thermal ALD of Mo on Mo(111) using Mo(C₆H₆)₂ and H₂O, doses: 10 Pa for 2 s then 100 Pa for 10 s, with 5 s purges by a mean-field microkinetic model on rev-vdW-DF2 (worse than guessing on published processes) (remark: this model missed its lab check; the model has no sink for the precursor's carbon, so any that stays limits growth; no sign that the precursor is stable; saturation is unsure, as dense layers rebuild the surface; rests on which adsorbates are assumed to crowd each other; the precursor may go on decomposing, so the real window may end far lower; the film may be impure) -> highest temperature of the ALD window (scanned from 50 to 400 °C) 400 °C
thermal ALD of CoSi2 on Co/Si-terminated CoSi2(110) from Co(iPr-amd)2, then SiH4, then H2, doses: 10 Pa for 2 s then 100 Pa for 10 s then 100 Pa for 10 s, with 5 s purges, iPr-amd: N,N'-diisopropylacetamidinate by a mean-field microkinetic model on rev-vdW-DF2 (worse than guessing on published processes) (remark: this model missed its lab check; the precursor already loosens a ligand as it lands; the model has no sink for the precursor's carbon, so any that stays limits growth; no sign that the precursor is stable; rests on which adsorbates are assumed to crowd each other; the precursor may go on decomposing, so the real window may end far lower; the film may be impure) -> highest temperature of the ALD window (scanned from 50 to 400 °C) 400 °C